Computed values

We ran r2SCAN+rVV10 on a surface O atom (bonded to 3 Hf, and to Ti of the adsorbate; 3.2 Å below the adsorbate-free surface's top heavy atom) beside intact adsorbed TiCl4 on amorphous HfO2 with 6.7 F per nm² (coverage 0.84 per nm²) (remark: one small patch, and a learned potential made the glass; the surface is metastable, as it has a lower form; a bond of the surface opens) and found that its d_min(O–Hf) is 2.22 Å, its longest O–Hf bond length is 2.45 Å and its d(O–Ti_ads) is 2.05 Å.